orthorhombic Ca4N2Pd in Cmcm, self-trapped hole (STH)
functional: DFT (r2SCAN)
remark: no self-trapped carrier was found
E_ST: 0.00 eV

NaLi2CuBr4 in I-42m, self-trapped hole
functional: r²SCAN+rVV10
E_ST: 0.38 eV
energy level above the valence band maximum: 0.81 eV
structural distortion energy ΔE_dist: 0.43 eV

tetragonal BaTe2 in I4/mcm, self-trapped hole (STH)
functional: r²SCAN+rVV10
remark: no self-trapped carrier was found
E_ST: 0.00 eV

tetragonal AlN in P4_2/mnm, self-localized electron
functional: DFT (r2SCAN)
remark: no self-trapped carrier was found
E_ST: 0.00 eV

monoclinic AlLiO6Si2 in C2/c, self-trapped hole (STH)
functional: DFT (r2SCAN)
E_ST: 1.02 eV
energy level above the valence band maximum: 2.66 eV
structural distortion energy ΔE_dist: 1.64 eV
activation energy for hopping: 0.05 eV

modified spinel Mg2O4Si, self-trapped hole (STH)
functional: DFT (r2SCAN)
E_ST: 1.04 eV
energy level above the valence band maximum: 2.51 eV
structural distortion energy ΔE_dist: 1.47 eV
activation energy for hopping: 0.11 eV

cubic Bi3Ga5O12 in Ia-3d, self-localized electron
functional: DFT (r2SCAN)
E_ST: 0.34 eV
trap level below the conduction band edge: 1.63 eV
structural distortion energy ΔE_dist: 1.29 eV

orthorhombic CuErS2 in Pnma, self-trapped hole (STH)
functional: DFT (r2SCAN)
remark: no self-trapped carrier was found
E_ST: 0.00 eV

Mg3BiN in Pm-3m, self-trapped electron
functional: DFT (r2SCAN)
remark: no self-trapped carrier was found
E_ST: 0.00 eV

monoclinic La2O4 in C2/m, self-trapped hole (STH)
functional: DFT (r2SCAN)
E_ST: 0.96 eV
energy level above the valence band maximum: 2.10 eV
structural distortion energy ΔE_dist: 1.14 eV
activation energy for hopping: 0.33 eV

cubic Au3Bi4Sm3 in I-43d, self-localized electron
functional: r²SCAN+rVV10
remark: no self-trapped carrier was found
E_ST: 0.00 eV

SrSF in Cmce, self-trapped hole
functional: DFT (r2SCAN)
remark: no self-trapped carrier was found
E_ST: 0.00 eV

triclinic C7H14N2O4 in P-1, self-localized electron
functional: r²SCAN+rVV10
E_ST: 0.85 eV
trap level below the conduction band edge: 2.18 eV
structural distortion energy ΔE_dist: 1.33 eV

monoclinic HHgNO4 in P2_1/c, self-trapped hole (STH)
functional: r²SCAN+rVV10
E_ST: 0.84 eV
energy level above the valence band maximum: 2.03 eV
structural distortion energy ΔE_dist: 1.19 eV

cordierite (Al4Mg2O18Si5), self-trapped hole (STH)
functional: DFT (r2SCAN)
E_ST: 0.89 eV
energy level above the valence band maximum: 2.36 eV
structural distortion energy ΔE_dist: 1.47 eV
activation energy for hopping: 0.42 eV

Y2OS2 in P21/c, self-trapped hole
functional: DFT (r2SCAN)
E_ST: 0.09 eV
energy level above the valence band maximum: 0.86 eV
structural distortion energy ΔE_dist: 0.77 eV

hexagonal-diamond Ge in P6_3/mmc, self-localized electron
functional: DFT (r2SCAN)
remark: no self-trapped carrier was found
E_ST: 0.00 eV

Cu3VTe3S in R3m, self-trapped electron
functional: DFT (r2SCAN)
remark: no self-trapped carrier was found
E_ST: 0.00 eV

Ca2Zr3O8 in C2/m, self-trapped electron
functional: DFT (r2SCAN)
E_ST: 0.31 eV
trap level below the conduction band edge: 1.05 eV
structural distortion energy ΔE_dist: 0.74 eV

triclinic CdCON2H4Cl2 in P-1, self-localized electron
functional: r²SCAN+rVV10
E_ST: 0.65 eV
trap level below the conduction band edge: 2.20 eV
structural distortion energy ΔE_dist: 1.55 eV
activation energy for hopping: 0.42 eV

roterbärite (BiCuPdSe3), self-localized electron
functional: DFT (r2SCAN)
remark: no self-trapped carrier was found
E_ST: 0.00 eV

tetragonal F4La2S2Sr in I4/mmm, self-localized electron
functional: DFT (r2SCAN)
remark: no self-trapped carrier was found
E_ST: 0.00 eV

triclinic Bi3O7Ta in P-1, self-localized electron
functional: DFT (r2SCAN)
E_ST: 0.40 eV
trap level below the conduction band edge: 1.54 eV
structural distortion energy ΔE_dist: 1.14 eV
activation energy for hopping: 0.20 eV

triclinic In2SeTe3Zn in P1, self-localized electron
functional: r²SCAN+rVV10
remark: no self-trapped carrier was found
E_ST: 0.00 eV

ZrCuSiAs-type AsLaOZn in P4/nmm, self-trapped hole (STH)
functional: DFT (r2SCAN)
remark: no self-trapped carrier was found
E_ST: 0.00 eV

Y2Si2O7 in P21/m, self-trapped electron
functional: DFT (r2SCAN)
E_ST: 0.76 eV
trap level below the conduction band edge: 3.45 eV
structural distortion energy ΔE_dist: 2.69 eV
activation energy for hopping: 0.76 eV

rhombohedral AsGaSZn in R3m, self-trapped hole (STH)
functional: DFT (r2SCAN)
remark: no self-trapped carrier was found
E_ST: 0.00 eV

monoclinic Cu3PSSe3 in Cm, self-localized electron
functional: DFT (r2SCAN)
remark: no self-trapped carrier was found
E_ST: 0.00 eV

monazite-type BiPO4 in P21/c, self-trapped hole
functional: DFT (r2SCAN)
E_ST: 0.67 eV
energy level above the valence band maximum: 1.98 eV
structural distortion energy ΔE_dist: 1.31 eV

pyrochlore Ge2O7Y2 in Fd-3m, self-trapped hole (STH)
functional: DFT (r2SCAN)
E_ST: 0.53 eV
energy level above the valence band maximum: 1.54 eV
structural distortion energy ΔE_dist: 1.01 eV
activation energy for hopping: 0.08 eV

orthorhombic Cd2SeTe2Zn in Cmc2_1, self-localized electron
functional: r²SCAN+rVV10
remark: no self-trapped carrier was found
E_ST: 0.00 eV

monoclinic As2La in P2_1/c, self-localized electron
functional: r²SCAN+rVV10
remark: no self-trapped carrier was found
E_ST: 0.00 eV